Compound & Symmetry & Method & Formation enthalpy [eV/atom] \\
\hline
InGaAsSb & #156 & GGA-PBEsol & -0.11 \\
Y2Sc4InN7 & #107 & PET-OMAD-S+D3(BJ) (machine-learned potential) & -1.78 \\
ScGaAl2O6 & #146 & MACE-MPA-0 (machine-learned potential) & -2.96 \\
Ni3CuAl2 & P-6m2 & GGA-PBE & -0.40 \\